First-principles data

Formula & Symmetry & System & Theory & Remark & Result \\
\hline
titanium(III) nitride & Fm-3m & isolated 0.64 nm thick (100) slab, 3 monolayers, 300 K, transport along [011] & RPBE on rescaled r2SCAN geometries & not checked against measurements & Sharvin conductance per unit width 9.63 G₀/nm; Sharvin conductance per unit cross section G_Sh/A 1.16 ×10¹⁵ S/m²; area-normalized ballistic conductance relative to bulk 0.946; σ/σ_bulk in the constant relaxation time approximation with τ = τ_bulk 0.923 \\
gaseous VMe2 & - & name: dimethylvanadium & binary-encounter-Bethe (BEB) theory on Hartree-Fock orbitals with an ωB97M-V threshold & not checked against measurements; Hartree-Fock's electronic state may differ from DFT's & total ionisation cross section σ_ion for 50 eV electrons 10.2 Å²; total ionisation cross section σ_ion for 70 eV electrons 10.6 Å²; total ionisation cross section σ_ion for 100 eV electrons 10.3 Å²; total ionisation cross section σ_ion for 200 eV electrons 8.15 Å²; total ionisation cross section σ_ion for 500 eV electrons 4.83 Å²; total ionisation cross section σ_ion for 1000 eV electrons 2.94 Å² \\